Calculations on O vacancy near the amorphous Al2O3/amorphous InGa3Zn2O8 interface (a-Al2O3 side, 5.2 Å from interface 1, site with 4 Al nearest neighbors) with r²SCAN (remark: one site in one model; shallow levels aren't counted; a lower structure may be missing) yield an equilibrium charge state over the entire bandgap of amorphous InGa3Zn2O8 of 2 e.

With HSE, we obtain for Sn on Ga's site with added H near the interface of amorphous HfO2 on amorphous InGa3Zn2O8 (2.6 Å into the amorphous InGa3Zn2O8 from interface 1) (remark: one site in one model; shallow levels aren't counted; includes a wider rearrangement of the stack) an equilibrium charge state over the entire bandgap of amorphous InGa3Zn2O8 of 2 e.